DFT results

With scalar-relativistic r2SCAN, we obtain for the isolated neutral Rb–Tl diatomic system (lowest electronic state found, the interaction energy over the bare nuclei's repulsion) (remark: not checked against measurements; lacks spin-orbit coupling, which matters here) a screening function at an interatomic distance of 3 Å of -1.74e-05.

Calculations on the isolated neutral Ta–Re diatomic system (lowest electronic state found, the interaction energy over the bare nuclei's repulsion) with scalar-relativistic r2SCAN (remark: not checked against measurements) yield a screening function at an interatomic distance of 0.45 Å of 0.0413, a screening function at an interatomic distance of 0.5 Å of 0.0323, a screening function at an interatomic distance of 0.6 Å of 0.0196, a screening function at an interatomic distance of 0.7 Å of 0.0123, a screening function at an interatomic distance of 0.8 Å of 0.00789 and a screening function at an interatomic distance of 0.9 Å of 0.00511.

Calculations on the isolated neutral V–Rb diatomic system (lowest electronic state found, the interaction energy over the bare nuclei's repulsion) with scalar-relativistic r2SCAN (remark: not checked against measurements; r2SCAN's free V atom has a configuration that isn't the lowest in CCSD(T)) yield a screening function at an interatomic distance of 1.5 Å of 0.00203, a screening function at an interatomic distance of 1.6 Å of 0.00145, a screening function at an interatomic distance of 1.8 Å of 0.000731, a screening function at an interatomic distance of 2 Å of 0.000371, a screening function at an interatomic distance of 2.2 Å of 0.000170 and a screening function at an interatomic distance of 2.4 Å of 6.89e-05.

With scalar-relativistic r2SCAN, we obtain for an isolated pair of neutral S and Tc atoms (lowest electronic state found, the interaction energy over the bare nuclei's repulsion) (remark: not checked against measurements) a screening function at an interatomic distance of 0.25 Å of 0.189, a screening function at an interatomic distance of 0.3 Å of 0.149, a screening function at an interatomic distance of 0.35 Å of 0.121, a screening function at an interatomic distance of 0.4 Å of 0.0982, a screening function at an interatomic distance of 0.45 Å of 0.0786 and a screening function at an interatomic distance of 0.5 Å of 0.0639.

Calculations on the isolated neutral Rh–W diatomic system (lowest electronic state found, the interaction energy over the bare nuclei's repulsion) with scalar-relativistic r2SCAN (remark: not checked against measurements) yield a screening function at an interatomic distance of 0.9 Å of 0.00715 and a screening function at an interatomic distance of 1 Å of 0.00472.

Calculations on the isolated neutral Ti–Se diatomic system (lowest electronic state found, the interaction energy over the bare nuclei's repulsion) with scalar-relativistic r2SCAN (remark: not checked against measurements) yield a screening function at an interatomic distance of 0.25 Å of 0.187, a screening function at an interatomic distance of 0.3 Å of 0.146, a screening function at an interatomic distance of 0.35 Å of 0.118, a screening function at an interatomic distance of 0.4 Å of 0.0951, a screening function at an interatomic distance of 0.45 Å of 0.0746 and a screening function at an interatomic distance of 0.5 Å of 0.0594.

Calculations on the isolated neutral As–Ir diatomic system (lowest electronic state found, the interaction energy over the bare nuclei's repulsion) with scalar-relativistic r2SCAN (remark: not checked against measurements; lacks spin-orbit coupling, which matters here) yield a screening function at an interatomic distance of 1.6 Å of 0.000260, a screening function at an interatomic distance of 1.8 Å of -7.34e-05 and a screening function at an interatomic distance of 2 Å of -0.000198.

With scalar-relativistic r2SCAN, we obtain for the isolated neutral V–Fe diatomic system (lowest electronic state found, the interaction energy over the bare nuclei's repulsion) (remark: not checked against measurements; r2SCAN's free V atom has a configuration that isn't the lowest in CCSD(T)) a screening function at an interatomic distance of 1.4 Å of 0.000162, a screening function at an interatomic distance of 1.5 Å of -0.000136 and a screening function at an interatomic distance of 1.6 Å of -0.000281.

Calculations on an isolated pair of neutral Cu and Pb atoms (lowest electronic state found, the interaction energy over the bare nuclei's repulsion) with scalar-relativistic r2SCAN (remark: not checked against measurements; lacks spin-orbit coupling, which matters here) yield a screening function at an interatomic distance of 1 Å of 0.00579, a screening function at an interatomic distance of 1.1 Å of 0.00401, a screening function at an interatomic distance of 1.2 Å of 0.00274, a screening function at an interatomic distance of 1.3 Å of 0.00186, a screening function at an interatomic distance of 1.4 Å of 0.00125 and a screening function at an interatomic distance of 1.5 Å of 0.000830.

Calculations on the isolated neutral N–Cl diatomic system (lowest electronic state found, the interaction energy over the bare nuclei's repulsion) with scalar-relativistic r2SCAN (remark: not checked against measurements) yield a screening function at an interatomic distance of 0.1 Å of 0.522, a screening function at an interatomic distance of 0.125 Å of 0.459, a screening function at an interatomic distance of 0.15 Å of 0.408, a screening function at an interatomic distance of 0.2 Å of 0.327, a screening function at an interatomic distance of 0.25 Å of 0.262 and a screening function at an interatomic distance of 0.3 Å of 0.208.

Calculations on the isolated neutral Xe–Ta diatomic system (lowest electronic state found, the interaction energy over the bare nuclei's repulsion) with scalar-relativistic r2SCAN (remark: not checked against measurements) yield a screening function at an interatomic distance of 0.4 Å of 0.0596, a screening function at an interatomic distance of 0.45 Å of 0.0463, a screening function at an interatomic distance of 0.5 Å of 0.0367, a screening function at an interatomic distance of 0.6 Å of 0.0242, a screening function at an interatomic distance of 0.7 Å of 0.0162 and a screening function at an interatomic distance of 0.8 Å of 0.0110.

With scalar-relativistic r2SCAN, we obtain for the isolated neutral C–Re diatomic system (lowest electronic state found, the interaction energy over the bare nuclei's repulsion) (remark: not checked against measurements) a screening function at an interatomic distance of 0.5 Å of 0.0527, a screening function at an interatomic distance of 0.6 Å of 0.0350 and a screening function at an interatomic distance of 0.7 Å of 0.0232.

Calculations on the isolated neutral Ta–Pt diatomic system (lowest electronic state found, the interaction energy over the bare nuclei's repulsion) with scalar-relativistic r2SCAN (remark: not checked against measurements) yield a screening function at an interatomic distance of 0.45 Å of 0.0412, a screening function at an interatomic distance of 0.5 Å of 0.0322, a screening function at an interatomic distance of 0.6 Å of 0.0195, a screening function at an interatomic distance of 0.7 Å of 0.0124, a screening function at an interatomic distance of 0.8 Å of 0.00807 and a screening function at an interatomic distance of 0.9 Å of 0.00530.

Calculations on the isolated neutral Zn–Br diatomic system (lowest electronic state found, the interaction energy over the bare nuclei's repulsion) with scalar-relativistic r2SCAN (remark: not checked against measurements) yield a screening function at an interatomic distance of 2 Å of -0.000195 and a screening function at an interatomic distance of 2.2 Å of -0.000293.

With scalar-relativistic r2SCAN, we obtain for an isolated pair of neutral F and Cu atoms (lowest electronic state found, the interaction energy over the bare nuclei's repulsion) (remark: not checked against measurements) a screening function at an interatomic distance of 1 Å of 0.00776, a screening function at an interatomic distance of 1.1 Å of 0.00428, a screening function at an interatomic distance of 1.2 Å of 0.00190, a screening function at an interatomic distance of 1.3 Å of 0.000306, a screening function at an interatomic distance of 1.4 Å of -0.000721 and a screening function at an interatomic distance of 1.5 Å of -0.00136.

With scalar-relativistic r2SCAN, we obtain for the isolated neutral H–As diatomic system (lowest electronic state found, the interaction energy over the bare nuclei's repulsion) (remark: not checked against measurements) a screening function at an interatomic distance of 0.05 Å of 0.678, a screening function at an interatomic distance of 0.07 Å of 0.596, a screening function at an interatomic distance of 0.1 Å of 0.500, a screening function at an interatomic distance of 0.125 Å of 0.437, a screening function at an interatomic distance of 0.15 Å of 0.384 and a screening function at an interatomic distance of 0.2 Å of 0.294.